First-principles data

CaMn3P2 [C2/m] | r2SCAN meta-GGA | net spin moment: 0.00 μB per atom
Na3P3O6N3H3·H2O [C2] | r2SCAN meta-GGA | elastic constant C46: -1.3 GPa
SrMgPt2In [I-4m2, No. 119] | r2SCAN meta-GGA (remark: metallic, and in good metals electrons carry most of the heat) | Pugh's ratio B/G: 3.24 | longitudinal wave speed cL: 3.63 km/s | vt: 1.70 km/s | vm: 1.91 km/s | Debye temperature (ΘD): 202 K | minimum lattice thermal conductivity: 0.49 W m-1 K-1
Zr4InSbN2 [P-6m2, No. 187] | r2SCAN meta-GGA | bulk modulus: 142 GPa
YP2O7 [Pa-3, No. 205] | r2SCAN meta-GGA | logarithmic volume derivative of the magnetic moment: 0.14 | B: 91.4 GPa
TlHoSe2 [R-3m] | r²SCAN+rVV10 shifted to the HSE06 gap (remark: 4f levels left out) | calculated optical absorption onset relative to Eg: 1.16 eV | direct absorption onset at α = 10 μm⁻¹: 3.33 eV | optical absorption coefficient for vertical transitions at a wavelength of 589 nm: 0.00 per μm | ideal PCE at 0.5 μm absorber thickness (direct transitions only): 4.0 %
Ra2CdOsO6 [Fm-3m, No. 225] | r2SCAN meta-GGA | modulus of the Os atomic spin moment with SO coupling: 0.83 Bohr magnetons
Ta2RuPtSn2 [I-42d], 119Sn Mössbauer spectrum | r2SCAN meta-GGA | isomeric shift of Sn referred to CaSnO3 or SnO2: 1.37 mm/s | Sn Mössbauer ΔEQ: 0.57 mm/s | Vzz at the Sn nucleus: -6.21 ×10²¹ V/m² | quadrupole asymmetry parameter for tin: 0.80
WMoRh4 [C2/m, No. 12] | r2SCAN meta-GGA | elastic constant C11: 445 GPa | elastic constant C12: 260 GPa | elastic constant C13: 157 GPa | elastic constant C22: 420 GPa | elastic constant C23: 245 GPa | elastic constant C33: 486 GPa
Zr2AuAl [Pmmm, No. 47] | r2SCAN meta-GGA | real relative permittivity (n² − k²) at 633 nm: -1.8 | dielectric loss factor ε″ at 633 nm wavelength: 18
La2NiCu3Sb4 [P-4m2, No. 115] | r2SCAN meta-GGA | σ_abs/V for a small spherical nanoparticle in water at λ = 400–700 nm: 17 μm²/μm³ | σ_abs/V for a small spherical nanoparticle in water at λ = 700–1350 nm: 4.8 μm²/μm³
NaMgNpBr6 [P-31c, No. 163] | r²SCAN+U | magnitude of e²qQ/h at the Mg site: 0.095 MHz | highest Mg NQR frequency: 0.028 MHz | Vzz at the Br nucleus: -11.8 ×10²¹ V/m² | quadrupole asymmetry parameter for bromine: 0.36 | magnitude of e²qQ/h at the Br site: 88.1 MHz | highest Br NQR frequency: 45.0 MHz
CaRhAs2 [I4/mmm, No. 139] | r2SCAN meta-GGA | unscreened plasma frequency: 4.92 eV | Fermi velocity vF (rms): 7.00 ×10⁵ m/s | ρ·λ: 17.2 ×10⁻¹⁶ Ω m² | ωp,min: 1.52 eV | largest principal value of ωp: 5.92 eV | ρλ product along the best axis: 12.2 ×10⁻¹⁶ Ω m²
Zr8Bi [I4/mmm, No. 139] | r2SCAN meta-GGA | mean Zr Bader volume: 22.2 Å3 | mean Bi Bader volume: 32.4 Å3
C8H12BClN4Se2Zn [P-1, No. 2] | r²SCAN+rVV10 shifted to the HSE06 gap | direct absorption onset at α = 1 μm⁻¹: 4.39 eV | calculated optical absorption onset relative to Eg: 0.12 eV | direct absorption onset at α = 10 μm⁻¹: 4.43 eV | optical absorption coefficient for vertical transitions at a wavelength of 589 nm: 0.00 per μm | ideal PCE at 0.5 μm absorber thickness (direct transitions only): 0.0 %
Fe4NiGe2 [R-3m] | r2SCAN meta-GGA | bulk modulus: 153 GPa
Ti3NbRh2 [P4/mmm] | r2SCAN meta-GGA | average Bader charge of Ti: 1.22 e | average Bader charge of Nb: -0.65 e | average Bader charge of Rh: -1.51 e
Ti2CoIr [Fm-3m, No. 225] | r2SCAN meta-GGA | shear modulus G: 86.8 GPa | elastic modulus: 228 GPa | Poisson ratio (ν): 0.31 | theoretical density: 10.1 g/cm3 | B: 202 GPa | universal elastic anisotropy (AU): 0.19
SrZnSnSe4 [Ama2, No. 40] | r²SCAN+rVV10 | elastic constant C44: 26.0 GPa | elastic constant C55: 16.6 GPa | elastic constant C66: 13.6 GPa
TaVCo2Sn2 [Pm] | r2SCAN meta-GGA | Sn 5s orbital occupancy per atom: 1.4 | occupied Sn 5s band center relative to the valence band maximum: -7.73 eV | Sn 5p orbital occupancy per atom: 3.1 | occupied Sn 5p band center relative to the valence band maximum: -2.76 eV
Cu4Zn3 [I4/mmm, No. 139] | r2SCAN meta-GGA | enthalpy of formation: -0.06 eV per atom
Sr2Ni2Sn2N [C2/m, No. 12] | r2SCAN meta-GGA | mean Sr Bader volume: 19.6 Å3 | mean Ni Bader volume: 18.0 Å3 | mean Sn Bader volume: 30.9 Å3 | mean N Bader volume: 14.6 Å3
CsRbBeCl4 [P21/m, No. 11] | r²SCAN+rVV10 | V/N: 28.5 A^3/atom
Y4NiMn3O12 [P-1] | r²SCAN+U | NV (300 K): 4.8e+19 cm^-3 | VB1–VB2 splitting in the spin channel of the VBM: 0.09 eV | absolute energy difference between the majority- and minority-spin VBMs: 1.78 eV